First-principles data

| compound | space group | system | functional | remark | result |
|---|---|---|---|---|---|
| Nb₃B₂ | P4/mbm, #127 | Mn dopant on a Nb site (12-fold site), 4.17% Mn | r²SCAN | - | density of states N(E) averaged over approximately EF ± 0.4 eV 0.307 states/eV per atom |
| BaRh₂B₂ | I4/mmm, #139 | (101) facet, 11.0 Å film | r²SCAN | - | average nearest-neighbor distance 2.304 Å; z_max − z_min of the slab's atomic positions 9.495 Å; minimum atomic pair distance r_min 2.024 Å |
| NiCuF₆ | R-3, #148 | (11-20) facet, 9.7 Å film | r²SCAN | doubtful | largest atomic spin magnetic moment 2.076 Bohr magnetons |
| V3NiIr2 | C2/m | - | PBEsol | - | density of states N(E) averaged over approximately EF ± 0.4 eV 0.925 states/eV per atom; mixing energy relative to VIr and VNi in the P4/mmm structure -28.21 meV/atom |